First-principles data

## amorphous Si68Ca26B6 oxynitride with 45% N
r²SCAN results
remark: a learned potential made the glass
zero-frequency dielectric constant: 8.28

## non-crystalline Sb25As15Se60
a learned potential results
mass density: 4.828 g/cc
number density of atoms: 32.65 atoms/nm³
average CN: 2.536

## non-crystalline 45.3SnO2-44.2ZnO-6.1In2O3-4.4Ga2O3 (mol%)
r²SCAN results
remark: a learned potential made the glass
zero-frequency dielectric constant: 14.0

## amorphous Hf64Si25Al11 oxide
r2SCAN+rVV10 results
remark: a learned potential made the glass
mass density: 7.077 g/cc
E-modulus: 130 GPa
average coordination number of the cations: 5.56
avg. bond length: 1.992 Å
formation energy relative to the pure elements: -3.47 eV/atom

## non-crystalline 45SnO2-40ZnO-15WO3 (mol%)
r2SCAN with HSE06's shift results
remark: a learned potential made the glass
calculated Tauc band gap: 3.09 eV
n(633 nm): 2.054

## non-crystalline 63.4SnO2-24.2Ga2O3-12.4ZnO (mol%)
r²SCAN results
remark: a learned potential made the glass
zero-frequency dielectric constant: 13.3

## non-crystalline Ge40Sb23Te37
r2SCAN with HSE06's shift results
remark: a learned potential made the glass; this method failed a lab check: Tauc gap, between like materials
calculated Tauc band gap: 0.336 eV

## non-crystalline Ge40As26Se34
r2SCAN with HSE06's shift results
remark: a learned potential made the glass
n(1550 nm): 3.982

## non-crystalline 56.2SnO2-31.5SiO2-12.4Ga2O3 (mol%)
r2SCAN with HSE06's shift results
remark: a learned potential made the glass
n(633 nm): 1.858

## non-crystalline 78.9TiO2-15.8SiO2-5.3Al2O3 (mol%)
r2SCAN with HSE06's shift results
remark: a learned potential made the glass
calculated Tauc band gap: 4.11 eV
n(633 nm): 2.182

## non-crystalline Si0.65Al0.29Y0.06O1.327N0.332
r²SCAN results
remark: a learned potential made the glass
energy of formation (E_form): -2.561 eV/atom

## non-crystalline Si0.51Al0.38B0.11O0.859N0.597
r2SCAN+rVV10 results
remark: a learned potential made the glass
mass density: 2.803 g/cc
E-modulus: 154 GPa
average coordination number of the cations: 4.00
avg. bond length: 1.728 Å
formation energy relative to the pure elements: -2.16 eV/atom

## amorphous Si45Al41Zr14 oxide
r2SCAN with HSE06's shift results
remark: a learned potential made the glass
calculated Tauc band gap: 5.73 eV
n(633 nm): 1.650

## amorphous As31Se59Te10
r2SCAN with HSE06's shift results
remark: a learned potential made the glass
n(1550 nm): 2.986

## non-crystalline Hf0.61Si0.39O1.357N0.429
r²SCAN results
remark: a learned potential made the glass
zero-frequency dielectric constant: 14.7

## non-crystalline 60.4HfO2-15.7Al2O3-10.1La2O3-13.8TiO2 (mol%)
r2SCAN with HSE06's shift results
remark: a learned potential made the glass
calculated Tauc band gap: 4.34 eV
n(633 nm): 2.016

## a-Fe80B15Ti5
r²SCAN results
remark: a learned potential made the glass
mass density: 7.254 g/cc
mean coordination number (MCN): 12.3
avg. bond length: 2.520 Å
formation energy relative to the pure elements: 0.0261 eV/atom

## amorphous Hf71La17Al12 oxide
r2SCAN with HSE06's shift results
remark: a learned potential made the glass
calculated Tauc band gap: 5.56 eV
n(633 nm): 2.043

## non-crystalline 90.1HfO2-9.9Al2O3 (mol%)
r2SCAN+rVV10 results
remark: a learned potential made the glass
mass density: 8.685 g/cc
E-modulus: 156 GPa
average coordination number of the cations: 6.14
avg. bond length: 2.073 Å
formation energy relative to the pure elements: -3.65 eV/atom

## non-crystalline 81SiO2-19CaO (mol%)
r2SCAN with HSE06's shift results
remark: a learned potential made the glass
calculated Tauc band gap: 7.02 eV
n(633 nm): 1.515

## non-crystalline 87.2GeO2-10.3SiO2-2.6La2O3 (mol%)
r2SCAN+rVV10 results
remark: a learned potential made the glass
mass density: 3.843 g/cc
E-modulus: 56.0 GPa
average coordination number of the cations: 4.26
avg. bond length: 1.808 Å
formation energy relative to the pure elements: -1.93 eV/atom

## amorphous Si61Zn39 oxide
r²SCAN results
remark: a learned potential made the glass
zero-frequency dielectric constant: 6.03

## amorphous Ge14As7S56Te23
r2SCAN with HSE06's shift results
remark: a learned potential made the glass; this method failed a lab check: Tauc gap, between like materials
calculated Tauc band gap: 1.34 eV

## non-crystalline Si0.9Zr0.1O0.959N0.694
r²SCAN results
remark: a learned potential made the glass
zero-frequency dielectric constant: 6.94